N2 adsorbed on Rh(111) precovered with 1.9 (EtCp) per nm², 1.57 nm² cell
functional: rev-vdW-DF2
net adsorbate charge (Bader partitioning of the electron density): -0.28 e
work function change upon adsorption, ΔΦ: 0.13 eV
maximum harmonic vibrational wavenumber of the adsorbate: 2088 cm⁻¹